Simulation summary

Q: What does hybrid DFT (HSE06) give for tetragonal SiGe7 in P-4m2, no. 115 (-3% [110] uniaxial strain, lateral dimensions fixed)?
A: The lowest optical phonon frequency at Γ (imaginary shown as negative) is 74.03 cm^-1.

Task: estimate the GW (G0W0@r2SCAN) result for orthorhombic Al4PAs3 in Pmm2, no. 25 (-3% [001] uniaxial strain).
Answer: theoretical direct gap Eg,dir 1.996 eV

Q: What does DFT (LDA) give for tetragonal HgZnSe2 (mercury zinc selenide) in P-4m2, no. 115?
A: The lowest optical phonon frequency at Γ (imaginary shown as negative) is 36.58 cm^-1.

Task: estimate the DFT (r2SCAN) result for monoclinic KTlIn2F4 (potassium thallium indium fluoride) in Pm, no. 6.
Answer: V/N 19.8 Å³ per atom

Task: estimate the hybrid DFT (HSE06) result for monoclinic Sc6Bi3SbTe2 in C2, no. 5.
Answer: density of electronic states g(E) within roughly 0.4 eV on either side of the Fermi level 0.370 states/eV per atom and Sc3Sb2Te–Sc3Bi2Te mixing energy (Immm endmembers as reference) -0.057 meV/atom

Q: What does PET-OMAD-S (machine-learned potential) give for orthorhombic GaAlP2 (gallium aluminum phosphide) in Pmm2, no. 25?
A: The V/N is 20.3 Å³ per atom.

Task: estimate the PET-MAD-S 1.6 (machine-learned potential) result for rhombohedral Y3Sc2In2N7 (yttrium scandium indium nitride) in R-3m, no. 166.
Answer: V/N 13.1 Å³ per atom

Task: estimate the DFT (r2SCAN) result for BaSr2CaTe4 in P2/m (-0.5% biaxial strain in the (100) plane).
Answer: lowest optical phonon frequency at Γ (imaginary shown as negative) 48.60 cm^-1, average high-frequency dielectric constant 5.501 and long-wavelength refractive index n∞ averaged over polarisation directions 2.345

Task: estimate the hybrid DFT (HSE06) result for trigonal Pt-Cd-Ga compound Pt2CdGa2 in P-3m1, no. 164.
Answer: formation energy -0.61 eV/atom

Task: estimate the mBJ result for rhombohedral SrPbF4 (strontium lead fluoride) in R-3m, no. 166.
Answer: hole effective mass mh* harmonically averaged over directions 4.657 m_e

Task: estimate the DFT (r2SCAN) result for orthorhombic CsRbLi2Br2Cl2 in Amm2, no. 38 (remark: doubtful).
Answer: hole effective mass mh* harmonically averaged over directions 2.393 m_e

Task: estimate the DFT (r2SCAN) result for KLiCdO2 in P3m1.
Answer: formation energy -1.50 eV/atom